When Co substituting for Cu (site 1 of 2) in Cu3AsS4 in I-42m (1 in 15) is calculated with GGA-PBEsol, the ΔE_sub is 0.2 eV.
We ran r²SCAN on a Mn-on-Ni substitution (Mn(Ni)) (10-fold site) in tetragonal VNi5In in P4/mmm (1 in 20) and found that its ΔE_sub is 0.4 eV.
We ran r2SCAN+SOC on a Si-on-Al substitution (SiAl) in orthorhombic Ag4Zn2Al in Cmmm (1 in 4) (remark: doubtful) and found that its ΔE_sub is 0.7 eV.
We ran vdW-DF3-opt1 on a Be-on-Ru substitution (BeRu) in B2 TiRu (1 in 16) (remark: doubtful: it includes the strain energy of another functional's geometry) and found that its ΔE_sub is 1.5 eV.
When a Te-on-Se substitution (TeSe) in cubic cadmium selenide (CdSe) in Fm-3m (1 in 27) is calculated with DFT-LDA (remark: doubtful: it includes the strain energy of another functional's geometry), the ΔE_sub is 0.5 eV.
We ran WC on a Fe-on-Rh substitution (FeRh) in rhombohedral Hf2RhAl3 in R-3m (1 in 4) (remark: doubtful: it includes the strain energy of another functional's geometry) and found that its ΔE_sub is 1.5 eV.
When a Ta-on-Y substitution (TaY) (next to 10 Ga and 3 Ni) in orthorhombic Y2RuNiGa4 in Amm2 (1 in 8) is calculated with PET-OMAD-S (machine-learned potential), the ΔE_sub is 1.7 eV.
We ran r2SCAN+SOC on Ga substituting for In (site 2 of 3) in Cu4In3Sn in Pmm2 (1 in 12) (remark: doubtful: it includes the strain energy of another functional's geometry) and found that its ΔE_sub is 0.1 eV.